{"formula": "bare NiAl(110) surface versus an amorphous SiO₂ surface with 4.1 OH per nm²", "case": "initial uptake of Mo(CO)6 with no inhibitor, 10 Pa precursor partial pressure", "xc": "transition-state theory on rev-vdW-DF2//r²SCAN+rVV10 (no better than guessing on published processes)", "remark": "this method missed its lab check on sticking probabilities; first steps on ideal surfaces, not a film's selectivity; one patch of a glass that a learned potential made; the limits are for a further step that takes 1 s or no time; the slab has a lower form; this approach missed its lab check on selectivity", "lower limit of log10 of the uptake rate on NiAl(110) over that on SiO₂ at 250 °C": 6.1, "lower limit of log10 of the uptake rate on NiAl(110) over that on SiO₂ at 350 °C": 3.0, "upper end of the estimated range of log10 of the NiAl(110)-to-SiO₂ uptake rate ratio at 250 °C": 7.9, "upper end of the estimated range of log10 of the NiAl(110)-to-SiO₂ uptake rate ratio at 350 °C": 6.3}